Simulation summary

We ran r²SCAN+U+rVV10 on KBiMn2Cl8 (P-1) and found that its effective mass of holes at an angle of 20° to [1−11] is 3.6 mₑ, its effective mass of holes at an angle of 18° to [110] is 6.0 mₑ and its effective mass of holes at an angle of 6° to [10−1] is 6.9 mₑ.